Calculated properties

Q: What does r2SCAN give for Bi on Zr's site in amorphous Ni50Zr50 (mean over sites) (remark: a learned potential made the glass)?
A: The Bader charge of Bi is -0.60 e, the Bader volume of Bi is 25.1 Å³, the magnetic moment of Bi is 0 μB and the distance from Bi to its nearest atom is 2.64 Å.

Q: What does r2SCAN give for Bi diffusion via vacancies in Rh (space group Fm3̄m) (Rh-site substitutional–vacancy pair, vacancy also on the Rh site)?
A: The Bader charge of Bi (in the lowest state) is 0.65 e, the magnetic moment of Bi (in the lowest state) is 0 μB, the relaxation volume (in the lowest state) is 3.8 Å³ and the shortest Bi-Rh distance (in the lowest state) is 2.69 Å.

Task: estimate the r2SCAN result for Bi at the Si position in IrSi (space group Pnma).
Answer: Bader charge of Bi 0.70 e, magnetic moment of Bi 0 μB, relaxation volume 13.2 Å³, shortest Bi-Ir distance 2.63 Å and shortest Bi-Si distance 2.88 Å